First-principles data

formula  symmetry  system  functional  nearest F–Cu separation [Å]  displacement of F from the ideal lattice site [Å]
cubic Cu  Fm-3m  Mn-F pair (Mn on Cu's site and F on Cu's site), supercell of 108 sites, pair 4.00 Å apart on sites 3.57 Å apart, no host atom adjacent to both  r2SCAN meta-GGA  2.22  0.44